monoclinic HfO2 in P21/c, N on O's site next to N on O's site, on the O site with 3 Hf neighbours at a mean 2.08 Å and the O site with 3 Hf neighbours at a mean 2.08 Å, net spin 1 μB at charge +3 and 2 μB at charge +2, in a metastable form at charge +2 | DD-r2SCAN (remark: it has rearranged away from the named sites; such values missed their lab check) | classical (Franck-Condon) emission energy for radiative electron capture at charge +3: 2.41 eV | vertical optical transition energy for electron ionization at q = +2: 5.44 eV
hexagonal lanthana in P-3m1, No. 164, hafnium dopant on a lanthanum site, total spin moment of 1 μB in the 0 charge state and 0 μB in the -1 charge state, with a metastable structure in the 0 charge state | DD-r2SCAN (remark: one charge is never the lowest (negative U); the host also self-traps holes; such values missed their lab check) | vertical optical emission energy, defect to valence band, charge -1 before capture: 4.54 eV